According to r²SCAN+U, MgFeV(P2O7)2 (#1) has a log moment slope with log volume of 0.05 and a hydrostatic bulk modulus of 65.4 GPa. According to r2SCAN, MgNiPdGa (#216) has a mean Bader basin volume (Mg) of 5.1 Å³, a mean Bader basin volume (Ni) of 15.6 Å³, a mean Bader basin volume (Pd) of 20.4 Å³ and a mean Bader basin volume (Ga) of 14.2 Å³. According to r2SCAN, MgCo6AsP3 (#187) has a volume of 11.6 Å³/atom. At the r2SCAN level, Zr3SnN2 (P63/mmc) shows a resistivity times mean free path along worst axis of 24.4 ×10⁻¹⁶ Ω m².